DFT results

ZrSn3S8, nanosheet, +2.4% biaxial strain in its plane | rSCAN | E_vac − E_CBM: 6.0 eV
PdMg2Zn (space group P4/mmm) | MACE-MPA-0 (machine-learned potential) | G_VRH: 29.44 GPa | E_VRH: 76.86 GPa | isotropic Poisson ratio (VRH): 0.305 | polycrystalline P-wave velocity: 4.384 km s⁻¹ | speed of sound (shear waves, polycrystal): 2.321 km s⁻¹ | Debye characteristic temperature from elastic data: 301.9 K